Computed values

amorphous ternary oxide containing indium and zinc in a mole ratio of 1 to 2, O atom (bonded to 1 In and 3 Zn; 2.68 Å from the defect) at an O vacancy (charge +2; the missing O was bonded to 4 Zn; nearest metals Zn at 2.0 Å, Zn at 2.4 Å, Zn at 2.8 Å, Zn at 2.8 Å and Zn at 3.1 Å)
functional: HSE06 on r2SCAN geometries
remark: such values missed their lab check; a learned potential made the glass; includes a lasting rearrangement of the glass
¹⁷O quadrupole coupling constant (C_Q): 2.04 MHz